{"formula": "Ba2BiTaO6", "sg": "C2/m", "case": "+3% biaxial strain in the (100) plane", "xc": "r2SCAN", "remark": "without LO-TO splitting", "highest-frequency Γ mode without LO–TO splitting [cm^-1]": 747}